Simulation summary

[GGA-PBEsol] FeNi3P2 (space group C2/c, monoclinic), neutral missing Ni atom (v_Ni) (6-fold site), calculated in a cell of 24 atoms: maximum atomic displacement in the host lattice = 0.128 Å
[MACE-MPA-0 (machine-learned potential)] Rh3CuGa4 (space group C2/m, monoclinic), Ir incorporated on the Rh sublattice (Ir_Rh) (12-fold site), 1 out of 12 (remark: doubtful: it relaxed to a cell whose proportions differ from the given one's by over 8%): substitution energy = 0.51 eV
[SCAN+rVV10] LiAgLu2Te4 (space group P2/m, monoclinic): mean atomic volume = 27.2 Å³/atom
[r²SCAN+SOC] BaRhPtIn2(100) surface (space group P4/nmm, tetragonal), 9.3 Å thick film: DOS within ~0.2 eV of EF = 0.412 states/eV per atom
[DD-r²SCANH] Sc2GaAl3N6 (space group P4mm, tetragonal): calculated maximum bandgap in the neighbourhood of the Fermi energy = 2.102 eV, calculated energy separation between the highest filled and lowest empty states = 2.102 eV
[rMS-RPBEl] RbNaTeBr6(11-20) surface (space group P312, trigonal), 11.0 Å thick film: electron affinity = 4.96 eV
[rev-vdW-DF2] Ca3IrAl3Si2(10-10) surface (space group P-62m, hexagonal), 5.9 Å thick film: workfunction = 3.26 eV
[TM] Zr3PdAl3Ge2 (space group P31m), Si substituting for Ge, 1 in 6 (remark: doubtful: it includes the strain energy of another functional's geometry): substitution energy = -0.25 eV
[GGA-PBEsol] MoRuGe (space group P-6m2, hexagonal): Debye temperature (elastic) = 429.7 K
[r²SCAN] Mg2MnSe3 (space group Imm2), (100) surface, 8.4 Å film (remark: not the ground state): specific surface energy = 0.52 J/m²
[r²SCAN+D3(BJ)-ATM] La3Cu2Sn2(100) surface (space group Immm, orthorhombic), 6.6 Å thick film (remark: doubtful: it includes the strain energy of another functional's geometry): specific surface energy = 1.26 J/m²
[LDA] Cu7Zn2 (space group P-62m): calculated energy band gap = 0.00 eV
[GGA-PBEsol] BaMg2P2O8 (space group R-3, rhombohedral): static dielectric constant κ = 9.9
[r²SCAN] distrontium cuprate (space group Immm, orthorhombic), Cd incorporated on the Sr sublattice (Cd_Sr), 1 out of 10: DOS within ~0.4 eV of EF = 0.127 states/eV per atom
[r²SCAN] Zr3Ir2PdAl3, (10-10) slab, approximately 12 Å thick, indexed in the ordered unit cell, with Hf on the outermost Zr sites: DOS within ~0.2 eV of EF = 0.588 states/eV per atom
[HSE06] CoNi2, (001) slab, approximately 10 Å thick, with Si on the outermost Ni sites (remark: doubtful): workfunction = 4.17 eV
[AM05] Y5Sb3 (space group P63/mcm), As substituting for Sb, 1 in 12: DOS within ~0.4 eV of EF = 0.789 states/eV per atom
[r²SCAN] VPd14Al (space group P4/mmm, tetragonal): length of lattice vector a = 5.509 Å, cell length c = 7.752 Å
[LDA] Ca5Ag(110) surface (space group P4/mmm, tetragonal), 5.3 Å thick film (remark: doubtful: it includes the strain energy of another functional's geometry): specific surface energy = 0.71 J/m²
[GGA-PBEsol] Zr6PdSe2, (10-10) slab, approximately 13 Å thick, indexed in the ordered unit cell, with Ti on the outermost Zr sites: DOS within ~0.2 eV of EF = 0.868 states/eV per atom, spin polarization P close to the Fermi level = 22.04 %, maximum site-projected spin moment = 0.852 μB
[r²SCAN] K2NiO2 (space group I4/mmm, tetragonal): ΔEf = -1.33 eV/atom
[HISS] FePt4Pd (space group P4/mmm), (110) surface, 3.9 Å film (remark: doubtful: it includes the strain energy of another functional's geometry): specific surface energy = 2.04 J/m²
[HSE12s] Sc3Au2Ga4 (space group C2/m), (001) surface, 14.6 Å film (remark: doubtful: it includes the strain energy of another functional's geometry): specific surface energy = 1.15 J/m²
[optPBE-vdW] PtAgGa2 (space group Pmc21, orthorhombic): mean atomic volume = 17.6 Å³/atom
[r²SCAN+rVV10] TaRh2Ni (space group P4/mmm, tetragonal), neutral H interstitial (H_i), calculated in a cell of 32 atoms: DOS within ~0.4 eV of EF = 0.598 states/eV per atom
[r²SCAN] La5SiTe4(100) surface (space group I4/m, tetragonal), 10.0 Å thick film: workfunction = 2.70 eV
[PBEsol+DMFT] Sc2Rh6B(111) surface (space group Fm-3m, cubic), 4.6 Å thick film: largest persistent d-electron local moment in the paramagnet = 0.167 μB, highest instantaneous on-site magnetic moment of the d electrons = 1.227 μB, quasiparticle mass renormalisation = 1.247
[HSE06] MgScPt(001) surface (space group Pnma, orthorhombic), 12.4 Å thick film: calculated energy band gap = 0.00 eV
[HSE06] ordered GeSe0.5Te0.5(11-20) surface (space group R3m, rhombohedral), 6.1 Å thick film: valence band maximum below the vacuum level = 5.26 eV
[r²SCAN+D3(BJ)] Nb2W2S5Te3 (space group P3m1, trigonal), neutral S-on-Te antisite defect (S_Te) (site 2 of 3), 36 atoms per supercell, pure elements as reference: energy of formation = -1.53 eV
[GGA-PBEsol] SrTeF6(100) surface (space group C2/m, monoclinic), 8.9 Å thick film: valence band maximum below the vacuum level = 7.46 eV
[BEEF-vdW] YRh2GaSi(100) surface (space group P4/nmm, tetragonal), 8.1 Å thick film: workfunction = 4.23 eV